DFT results

1. single Co adatom on a 1-ML pseudomorphic Cu overlayer on Pt(111): r2SCAN+rVV10 (remark: the added element's arrangement is assumed) hcp-site energy referenced to the fcc site -0.027 eV